{"formula": "orthorhombic CsBe4(BO3)3", "sg": "Pnma", "xc": "DFT (r2SCAN)", "static dielectric constant": 5.5}
{"formula": "BaSrBiTaO6", "sg": "P21", "xc": "DFT (r2SCAN)", "mean atomic volume [Å^3/atom]": 15.4}
{"formula": "monoclinic Li3Ca4RhN4 (lithium calcium rhodium nitride)", "sg": "Pm", "xc": "DFT (r2SCAN)", "formation energy per atom [eV/atom]": -0.65}
{"formula": "rhombohedral MgAl2Se4 (magnesium aluminum selenide)", "sg": "R-3m", "xc": "DD-RSH-CAM with spin-orbit coupling", "calculated excess of the smallest direct bandgap over the fundamental bandgap at the DD-RSH-CAM level [eV]": 0.00}
{"formula": "orthorhombic SrZn(CN2)2", "sg": "Cmcm", "xc": "DFT (r2SCAN)", "formation energy per atom [eV/atom]": -0.57}
{"formula": "NiIr5", "sg": "P-6m2", "xc": "r²SCAN+rVV10", "majority-minus-minority spin polarisation of the current [%]": 0.0, "root-mean-square Fermi speed ⟨v_F²⟩^(1/2) [10⁵ m/s]": 5.60, "minimum plasma frequency over all directions [eV]": 4.99, "resistivity–mean free path product [10⁻¹⁶ Ω m²]": 5.6, "resistivity times electron mean free path along the axis where the product is smallest [10⁻¹⁶ Ω m²]": 4.6, "product of bulk resistivity and mean free path along the least favourable axis [10⁻¹⁶ Ω m²]": 10.6}
{"formula": "KN3", "sg": "C2/m", "case": "gap: HSE06, wavelength: 589, thickness: 500", "xc": "r²SCAN+rVV10 with independent particles and HSE06's gap, at long wavelengths", "independent-particle refractive index in the long-wavelength limit": 1.76, "static birefringence Δn (IPA)": 0.783, "experiment": "KN3 (I4/mcm): size of the birefringence = 0.14 (at 589 nm, approximate value)"}
{"formula": "KMnTe2", "sg": "I-4m2", "xc": "r²SCAN+rVV10", "formation energy per atom [eV/atom]": -0.72}
{"formula": "rhombohedral intermetallic K3Au3Bi2", "sg": "R-3m", "xc": "hybrid DFT (HSE06)", "calculated direct band gap [eV]": 1.22}
{"formula": "tetragonal RbIrAs (rubidium iridium arsenide)", "sg": "P4/nmm", "xc": "PBEsol with the coupling to phonons", "γ [mJ/(mol K²)]": 5.60}
{"formula": "NaBiTi2O6", "sg": "Pmc21", "xc": "r²SCAN, static, by perturbation theory", "static SHG coefficient d for parallel polarizations in the optimal direction [pm/V]": 26.74, "zero-frequency second-order non-linear optical coefficient d of the powder [pm/V]": 13.44}
{"formula": "GaGeSiAs", "sg": "R3m", "xc": "DFT (r2SCAN)", "static dielectric constant": 13.4}
{"formula": "monoclinic CoTeCl", "sg": "C2/m", "xc": "derived from perturbation theory for the dielectric response (r²SCAN)", "largest minus intermediate principal index of refraction": 0.284}
{"formula": "CsGeCl3", "sg": "Cmc21", "xc": "r²SCAN+rVV10", "density [g/cm³]": 3.37, "energy relative to competing phases [meV per atom]": -16, "cohesion energy [eV/atom]": 3.35, "experiment": "CsGeCl3 (hexagonal): density = 3.15 g/cm³ (298 K)"}
{"formula": "rhombohedral HgMnBr4 (mercury manganese bromide)", "sg": "R-3m", "xc": "r²SCAN+U+rVV10", "minimum VB1–VB2 splitting over states near the VBM [eV]": 0.00, "hole effective mass in the lightest direction [m₀]": 1.68, "largest principal effective mass of holes [m₀]": 10.7, "energy separation between the highest and second-highest valence bands at the VBM k-point [eV]": 0.00}
{"formula": "β-magnesium arsenide", "xc": "r²SCAN+rVV10", "conduction-band density of states effective mass [m₀]": 0.56, "effective electron mass mn* in the direction of lowest mass [m₀]": 0.24, "maximum directional electron effective mass [m₀]": 0.38, "CB to CB+1 separation ΔE at the CBM k-point [eV]": 3.79, "m*_DOS,h [m₀]": 0.61, "hole effective mass in the lightest direction [m₀]": 0.13}
{"formula": "monoclinic La3Ac3B2N7", "sg": "Cm", "xc": "r²SCAN+rVV10", "density [g/cm³]": 8.05, "energy relative to competing phases [meV per atom]": 6}
{"formula": "SrNiZnSi2", "sg": "I-4m2", "xc": "DFT (PBEsol)", "formation energy per atom [eV/atom]": -0.46}
{"formula": "huntite-type YAB", "xc": "r²SCAN+rVV10", "formation energy per atom [eV/atom]": -3.13}
{"formula": "orthorhombic intermetallic La2RhSn4", "sg": "Amm2", "xc": "r²SCAN+rVV10", "formation energy per atom [eV/atom]": -0.81}
{"formula": "rhombohedral AgCd2IO6", "sg": "R3", "xc": "DFT (r2SCAN)", "formation energy per atom [eV/atom]": -0.73}
{"formula": "zircon-type NbBO4", "xc": "optB86b-vdW", "formation energy per atom [eV/atom]": -2.75}
{"formula": "tetragonal OsO2Cl", "sg": "P4/mmm", "case": "wavelength: 633, thickness: 20", "xc": "PBEsol, for the best-conducting or the mean polarisation", "energy ħω_pl of the lowest plasma resonance (highest-conductivity or mean polarisation) [eV]": 5.66}
{"formula": "orthorhombic MgCoB (magnesium cobalt boride)", "sg": "Pnma", "xc": "r²SCAN, for the best-conducting or the mean polarisation", "remark": "above a zero of ε1 at 0.32 eV that is too damped to count", "energy ħω_pl of the lowest plasma resonance (highest-conductivity or mean polarisation) [eV]": 19.78}